First-principles data

ScPTe (No. 129) (on the lattice of ScAsTe) was studied in DFT (r2SCAN), where its mean nearest-neighbour distance equals 2.860 angstrom and its mean distance between the phosphorus site and the 8 closest atoms equals 2.795 angstrom. Within DFT (r2SCAN), CdMoF$_{6}$ (No. 194) (on the lattice of HgMoF6) is found to have a mean nearest-neighbour distance of 2.037 angstrom and a mean distance between the cadmium site and the 12 closest atoms of 3.210 angstrom. cadmium(II) sulfide (No. 156) (on the lattice of HgS) was studied in DFT (r2SCAN), where its mean nearest-neighbour distance equals 2.567 angstrom and its mean distance between the cadmium site and the 4 closest atoms equals 2.567 angstrom. Within hybrid DFT (HSE06), Bi2CN2O2 (P-3m1) (+2.4% biaxial strain in the (10-10) plane, other dimensions held) is found to have a mean nearest-neighbour distance of 1.841 angstrom, a shortest bond length from N to its first coordination sphere of 1.231 angstrom and a longest N bond length in the first coordination shell of 1.231 angstrom. YFe$_{2}$GeP (No. 107) (+2.4% uniaxial strain along [110], other dimensions held) was studied in DFT (r2SCAN), where its mean nearest-neighbour distance equals 2.391 angstrom, its shortest bond length from Y to its first coordination sphere equals 3.035 angstrom and its longest Y bond length in the first coordination shell equals 3.948 angstrom. lead(II) tungstate (No. 88) (on the lattice of CaWO4) was studied in DFT-PBEsol, where its mean nearest-neighbour distance equals 1.904 angstrom and its mean distance between the lead site and the 8 closest atoms equals 2.460 angstrom. Within hybrid DFT (HSE06), Cd₄Hg₂SSeTe₄ (C222) (+1% biaxial strain in the (001) plane, other dimensions held) is found to have a mean nearest-neighbour distance of 2.738 angstrom, a shortest bond length from Se to its first coordination sphere of 2.725 angstrom and a longest Se bond length in the first coordination shell of 2.725 angstrom. Within DFT (r2SCAN), Ti$_{2}$Cr$_{6}$C$_{4}$AsP$_{3}$ (No. 8) (on the lattice of Ti2V6C4AsP3) (remark: doubtful) is found to have a mean nearest-neighbour distance of 2.153 angstrom and a mean distance between the chromium site and the 3 closest atoms of 2.062 angstrom. hcp Ru (P63/mmc) (+3.38% shear strain between [1-100] and [0001]) was studied in DFT (r2SCAN), where its mean nearest-neighbour distance equals 2.603 angstrom, its shortest bond length from Ru to its first coordination sphere equals 2.603 angstrom and its longest Ru bond length in the first coordination shell equals 2.709 angstrom. Within DFT (r2SCAN), Ti$_{5}$WRu$_{4}$ (No. 123) (on the lattice of V5WRu4) is found to have a mean nearest-neighbour distance of 2.592 angstrom and a mean distance between the titanium site and the 8 closest atoms of 2.601 angstrom. Within DFT-PBEsol, CoPd$_{4}$Ga$_{5}$ (No. 123) (on the lattice of CoPd4Al5) is found to have a mean nearest-neighbour distance of 2.585 angstrom and an average distance from the Ga site to its first coordination shell of 2.685 angstrom. Within DFT (r2SCAN), Ti2Fe2Ir2SnAl (P-4m2) (-3% uniaxial strain along [110], other dimensions held) is found to have a mean nearest-neighbour distance of 2.589 angstrom, a shortest bond length from Fe to its first coordination sphere of 2.579 angstrom and a longest Fe bond length in the first coordination shell of 3.265 angstrom. Within DFT (r2SCAN), NbSi2O6 (P-31m) (+1.5% uniaxial strain along [0001], other dimensions held) is found to have a mean nearest-neighbour distance of 1.817 angstrom, a shortest bond length from Nb to its first coordination sphere of 2.086 angstrom and a longest Nb bond length in the first coordination shell of 2.086 angstrom. Within hybrid DFT (HSE06), Ca$_{4}$Bi$_{2}$O (No. 139) (+4.5% biaxial strain in the (100) plane, other dimensions held) is found to have a mean nearest-neighbour distance of 2.801 angstrom, a shortest bond length from Ca to its first coordination sphere of 2.372 angstrom and a longest Ca bond length in the first coordination shell of 2.816 angstrom. Within r²SCAN+D3(BJ), AgSe$_{2}$O$_{5}$ (No. 15) (-4.5% biaxial strain in the (001) plane, other dimensions held) is found to have a mean nearest-neighbour distance of 1.749 angstrom, a shortest bond length from Se to its first coordination sphere of 1.674 angstrom and a longest Se bond length in the first coordination shell of 1.830 angstrom. Within DFT (r2SCAN), VCrB$_{2}$ (No. 38) (+2.25% biaxial strain in the (001) plane, other dimensions held) is found to have a mean nearest-neighbour distance of 2.016 angstrom, a shortest bond length from Cr to its first coordination sphere of 2.229 angstrom and a longest Cr bond length in the first coordination shell of 2.299 angstrom. Within DFT (r2SCAN), Ta$_{8}$Co$_{2}$AlGa (No. 89) (-3% biaxial strain in the (001) plane, other dimensions held) is found to have a mean nearest-neighbour distance of 2.517 angstrom, a shortest bond length from Ga to its first coordination sphere of 2.504 angstrom and a longest Ga bond length in the first coordination shell of 2.681 angstrom. Zr$_{4}$Ru$_{2}$NiGa (No. 166) (+1.6% uniaxial strain along [0001], other dimensions held) was studied in DFT (r2SCAN), where its mean nearest-neighbour distance equals 2.805 angstrom, its shortest bond length from Ga to its first coordination sphere equals 2.876 angstrom and its longest Ga bond length in the first coordination shell equals 3.286 angstrom. Within DFT-PBEsol, SmAsSe (No. 129) (-3.6% biaxial strain in the (001) plane, other dimensions held) is found to have a mean nearest-neighbour distance of 2.770 angstrom, a shortest bond length from Sm to its first coordination sphere of 2.806 angstrom and a longest Sm bond length in the first coordination shell of 3.069 angstrom. Zn$_{3}$STe$_{2}$ (No. 156) (+1% uniaxial strain along [1-100], other dimensions held) was studied in hybrid DFT (HSE06), where its mean nearest-neighbour distance equals 2.507 angstrom, its shortest bond length from S to its first coordination sphere equals 2.350 angstrom and its longest S bond length in the first coordination shell equals 2.517 angstrom. InMnVF6 (P312) (-3.6% uniaxial strain along [11-20], other dimensions held) was studied in DFT (r2SCAN), where its mean nearest-neighbour distance equals 2.037 angstrom, its shortest bond length from V to its first coordination sphere equals 1.929 angstrom and its longest V bond length in the first coordination shell equals 1.956 angstrom. L10 NiFe (No. 123) (+1.12% shear strain between [001] and [100]) was studied in DFT-PBEsol, where its mean nearest-neighbour distance equals 2.467 angstrom, its shortest bond length from Ni to its first coordination sphere equals 2.467 angstrom and its longest Ni bond length in the first coordination shell equals 2.493 angstrom. Within DFT-PBEsol, Au$_{6}$InSn$_{2}$ (No. 12) (+0.75% shear strain between [100] and [010]) is found to have a mean nearest-neighbour distance of 2.835 angstrom, a shortest bond length from In to its first coordination sphere of 2.834 angstrom and a longest In bond length in the first coordination shell of 2.914 angstrom. Within DFT (r2SCAN), SrSiOSe$_{2}$ (No. 19) (on the lattice of SrGeOSe2) is found to have a mean nearest-neighbour distance of 2.090 angstrom and a mean distance between the silicon site and the 2 closest atoms of 1.662 angstrom.